orthorhombic Sr5Rh14B10 (Fmmm, orthorhombic) was studied in DFT (r2SCAN), where its unscreened plasma energy of the conduction electrons equals 2.47 eV, its lowest bare plasma energy over all polarisations equals 2.18 eV, its position of the lowest plasmon resonance equals 13.22 eV, its fraction of incident sunlight absorbed by an opaque specimen equals 49 %, its daylight transmittance of a 10 nm film equals 30 % and its bandwidth of hyperbolic dispersion equals 0.00 eV.

EuCr2(P2O7)2 (P-1) was studied in hybrid DFT (HSE06), where its calculated direct band gap equals 1.93 eV.

monoclinic CsRb2EuF6 (C2/m, monoclinic) was studied in DFT (r2SCAN), where its formation energy relative to the convex hull equals 42 meV/atom, its cohesive energy (E_coh) equals 4.29 eV per atom and its ρ equals 4.10 g/cc.

monoclinic Ba3WO6 (C2/m, monoclinic) was studied in DFT (r2SCAN), where its slope of Eg versus pressure equals 10.7 meV/GPa, its calculated volumetric deformation potential of the energy gap equals -1.07 eV, its calculated direct-gap volume deformation potential aV equals -2.07 eV and its bulk modulus of elasticity equals 99.6 GPa.